Calculated properties

Task: estimate the PBE result for a (11-20)-oriented In3PAsSb surface (P3m1) (6.6 Å film).
Answer: surface energy 0.43 J/m²

Q: What does WC give for the (101) facet of magnesium tantalum niobium oxide MgTaNbO6 (P-421m) (8.4 Å film)?
A: The ionization potential is 7.53 eV.

Task: estimate the PBEsol result for Al5AsSb4 (R3m).
Answer: volume 28.0 Å³ per atom

Q: What does PBE give for a freestanding sheet of W2S3Se (Cm) (2 layers) (remark: doubtful)?
A: The electron affinity is 3.73 eV.

Q: What does PBEsol give for the cadmium zinc oxide CdZnO2 (Cmmm)?
A: The density is 5.970 g/cm³, the mean distance to the nearest neighbour is 2.020 Å, the lattice constant a is 7.911 Å, the lattice constant b is 8.734 Å, the lattice constant c is 3.378 Å and the mean distance from Cd to its 4 nearest neighbours is 2.194 Å.

Task: estimate the LDA result for a neutral nitrogen self-interstitial in indium gallium aluminum nitride In3GaAl2N6 (P1) (24-atom cell) (remark: doubtful: the moment doesn't fit the electron count, so bands are partly filled on this k-mesh).
Answer: net spin moment of the cell 0.887 μB and largest spin moment on one atom 0.437 μB

Task: estimate the PBE result for aluminum incorporated on the silicon sublattice (site 2 of 2) in GeSi5N8 (I-4) (1 in 20).
Answer: substitution energy 0.75 eV

Task: estimate the LDA result for Si9Ge3N16 (P1).
Answer: formation energy -1.13 eV per atom